N<sub>2</sub>H<sub>8</sub>S<sub>2</sub>O<sub>8</sub> [P2<sub>1</sub>/c, no. 14] | r2SCAN+rVV10 | mean Bader basin volume (N): 14.1 Å³ | mean Bader basin volume (H): 2.5 Å³ | mean Bader basin volume (S): 3.9 Å³ | mean Bader basin volume (O): 15.5 Å³
AlPd<sub>4</sub>Sb [Pnma, no. 62] | r2SCAN | mean Bader basin volume (Pd): 18.2 Å³ | mean Bader basin volume (Al): 5.9 Å³ | mean Bader basin volume (Sb): 18.2 Å³
MnBaSiSe<sub>4</sub> [P2<sub>1</sub>/m, no. 11] | r2SCAN+rVV10 | mean Bader basin volume (Ba): 27.8 Å³ | mean Bader basin volume (Mn): 13.9 Å³ | mean Bader basin volume (Si): 7.9 Å³ | mean Bader basin volume (Se): 33.8 Å³
C<sub>20</sub>H<sub>17</sub>O<sub>2</sub>P [Cc, no. 9] | r2SCAN+rVV10 | mean Bader basin volume (C): 11.6 Å³ | mean Bader basin volume (H): 6.3 Å³ | mean Bader basin volume (P): 4.9 Å³ | mean Bader basin volume (O): 17.3 Å³